Simulation summary

Bis(ethylcyclopentadienyl)ruthenium adsorbed on a full inhibitor layer of (diethylamino)trimethylsilane (bound by SiMe3(NEt2) + H* → SiC3H9* + C4H11N; 2.8 per nm²), less one molecule per cell, on amorphous SiO2 with 4.1 OH per nm² (1.45 nm² cell) was studied in optB88-vdW//r2SCAN+rVV10 (remark: not checked against measurements; one patch of a glass that a learned potential made; the slab has a lower form), where its molecular adsorption energy (negative if bound) equals -1.10 eV.
Within optB88-vdW//r2SCAN+rVV10, tricarbonyl(trimethylenemethane)ruthenium adsorbed on a full inhibitor layer of butylamine (bound by BuNH2 → C4H10N* + ½ H2; 6.1 per nm²) on Cu (111), bare (1.48 nm² supercell) (remark: not checked against measurements) is found to have a molecular adsorption energy (negative if bound) of -0.40 eV.
Bis(ethylcyclopentadienyl)ruthenium adsorbed on a full inhibitor layer of butanethiol (bound by BuSH → C4H9S* + ½ H2; 5.6 per nm²), less one molecule per cell, on bare TiN(100) (1.78 nm² cell) was studied in r2SCAN+rVV10 (remark: not checked against measurements; the reference layer relaxed to a lower form), where its molecular adsorption energy (negative if bound) equals -0.62 eV.
Within rev-vdW-DF2//r2SCAN+rVV10, tricarbonyl(trimethylenemethane)ruthenium adsorbed on a full inhibitor layer of 2,2,6,6-tetramethyl-3,5-heptanedione (enol) (bound by Hthd + NH2* → C11H19O2* + NH3; 1.7 per nm²), less one molecule per cell, on a-Si3N4 surface bearing 4.3 NH2 groups and 4.3 NH groups per nm² (1.16 nm² supercell) (remark: not checked against measurements; one patch of a glass that a learned potential made; the reference layer relaxed to a lower form; the slab has a lower form) is found to have a molecular adsorption energy (negative if bound) of -0.62 eV.
Within rev-vdW-DF2//r2SCAN+rVV10, tetrakis(dimethylamido)hafnium adsorbed on a full inhibitor layer of acetylacetone (enol) (bound by Hacac → C5H7O2* + ½ H2; 2.5 per nm²) on bare Ru(0001) (1.57 nm² cell) (remark: not checked against measurements) is found to have a molecular adsorption energy (negative if bound) of -0.83 eV.
(cyclopentadienyl)trimethoxohafnium adsorbed on a full inhibitor layer of bis(dimethylamino)dimethylsilane (bound by SiMe2(NMe2)2 + H* → SiC4H12N* + C2H7N; 1.7 per nm²), less one molecule per cell, on amorphous HfO2 surface bearing 6.7 OH groups per nm² (1.19 nm² supercell) was studied in ωB97M-V//r2SCAN+rVV10 (remark: not checked against measurements; one patch of a glass that a learned potential made), where its molecular adsorption energy (negative if bound) equals -2.23 eV.
Within optB88-vdW//r2SCAN+rVV10, MoCl5 adsorbed on a full inhibitor layer of acetic acid (bound by AcOH + OH* → C2H3O2* + H2O; 5.4 per nm²), less one molecule per cell, on amorphous Al2O3 surface bearing 7.2 OH groups per nm² (1.11 nm² supercell) (remark: not checked against measurements; includes a rearrangement of the surface; one patch of a glass that a learned potential made; the reference layer relaxed to a lower form; the slab has a lower form) is found to have a molecular adsorption energy (negative if bound) of -1.31 eV.
Within r2SCAN+rVV10, methoxo(methyl)bis(methylcyclopentadienyl)hafnium adsorbed on a full inhibitor layer of (dimethylamino)trimethylsilane (bound by SiMe3(NMe2) → SiC5H14N* + ½ H2; 2.0 per nm²), less one molecule per cell, on W (110), bare (1.48 nm² supercell) (remark: not checked against measurements) is found to have a molecular adsorption energy (negative if bound) of -1.98 eV.